DFT results

We ran HSE06 on r²SCAN geometries on an In atom (neighbours O at 2.05, 2.08, 2.19, 2.19 and 2.20 Å; nearest metal Zn at 3.03 Å; 4.69 Å from the defect) at an O vacancy (charge +1; the missing O was bonded to 2 Ga and 1 Zn; nearest metals Ga at 1.8 Å, Zn at 2.1 Å, Ga at 2.5 Å, In at 3.4 Å and In at 3.7 Å) in amorphous InGaZnO4 of low density (5.24 g/cm³) (remark: a learned potential made the glass; this form is never the stable one in HSE06) and found that its s-channel spin population in the atom's projector augmented-wave sphere is 0.001 electrons, its on-site p spin magnetisation within the PAW radius is 0.000 electrons and its net spin of d character in the atom's projector augmented-wave sphere is 0.001 electrons.